Q: What does DFT-r2SCAN give for ordered NiGa$_{0.75}$Al$_{0.25}$ (R3, #146)?
A: The unscreened plasma energy of free electrons is 3.16 eV, the least unscreened plasma energy over polarisations is 3.10 eV, the lowest plasmon is 17.84 eV, the sunlight absorbed by an opaque piece is 44 %, the daylight through a 10 nm film is 20 % and the width of hyperbolic range is 0.00 eV.

Task: estimate the r2SCAN+rVV10 result for Rb$_{2}$Sc$_{2}$PaTe$_{6}$ (C2/m, #12).
Answer: field gradient Vzz (Rb) -3.69 ×10²¹ V/m², field gradient's asymmetry (Rb) 0.15, quadrupole coupling size (Rb) 11.9 MHz, highest NQR line (Rb) 5.98 MHz, field gradient Vzz (Sc) -0.30 ×10²¹ V/m² and field gradient's asymmetry (Sc) 0.20

Q: What does DFT-r2SCAN give for Sc$_{4}$Ni$_{2}$IrCu (R$\bar{3}$m, #166)?
A: The mean Bader charge (Sc) is 1.53 e, the mean Bader charge (Ni) is -1.29 e, the mean Bader charge (Ir) is -2.26 e and the mean Bader charge (Cu) is -1.29 e.

Task: estimate the r2SCAN+rVV10 result for KTbTeSe (R3m, #160).
Answer: formation energy -1.8 eV per atom

Task: estimate the DFT-r2SCAN result for Ta$_{5}$Ge (Cmmm, #65).
Answer: states at Fermi level with spin-orbit coupling 0.60 per eV per atom

Q: What does r2SCAN+rVV10 give for the 121Sb Mössbauer resonance in Y$_{4}$Sb$_{2}$AsTe (P2/m, #10)?
A: The mean isomer shift against InSb is 1.59 mm/s.

Q: What does DFT-r2SCAN give for Hf$_{3}$Fe$_{2}$Ga$_{4}$ (C2/m, #12)?
A: The formation energy is -0.4 eV per atom.

Task: estimate the DFT-r2SCAN result for calcium thorium phosphate (P$\bar{1}$, #2).
Answer: calculated least direct gap 5.36 eV and calculated band gap with spin-orbit coupling 5.30 eV

Q: What does DFT-r2SCAN give for Y$_{2}$Ni$_{3}$Zn (Fmmm, #69)?
A: The resistivity times mean free path along worst axis is 15.0 ×10⁻¹⁶ Ω m² and the spin polarisation of current is 10 %.

Task: estimate the DFT-HSE06 result for Cr9(PO4)8 (P-1).
Answer: calculated band gap 0.1 eV

Q: What does DFT-r2SCAN give for Mg$_{3}$MnNi$_{8}$ (R3m, #160)?
A: The mean Bader basin volume (Mg) is 5.5 Å³, the mean Bader basin volume (Mn) is 13.2 Å³ and the mean Bader basin volume (Ni) is 15.2 Å³.

Task: estimate the DFT-r2SCAN result for europium disilicide (I4$_{1}$/amd, #141).
Answer: states at the Fermi level 0.34 per eV per atom